Calculated properties

[HSE06] α-MoO3, Ar interstitial (Ar_{i}) (remark: the guest may have taken a host atom's site; this charge state isn't settled): Ar–Mo nearest-neighbour bond length for charge -2 = 2.60 Å